Calculated properties

bilayer of boron phosphide on WSSe (Se-W-S from the bottom) midway between AbA Bc and AbA Ca stacking, anion positions in capital letters, lowest plane first, strained to remove the lattice mismatch | HSE06-D3(BJ) on r2SCAN+rVV10 geometries (remark: not checked against measurements) | dipole potential step (upper vacuum relative to lower vacuum) -639.7 mV
a bilayer of GaSe-type Ga2SeTe (Te-Ga-Ga-Se from the bottom) on SnSe2 in AbC BaaB stacking, sites lettered from the bottom, anions in capitals, strained to a common lattice | optB86b-vdW (remark: not checked against measurements; rough, as the gap is nearly or fully closed) | dipole potential step (upper vacuum relative to lower vacuum) 81.0 mV | ω_shear (rigid layers) 13.3 cm^-1 | rigid-layer LBM frequency 24.1 cm^-1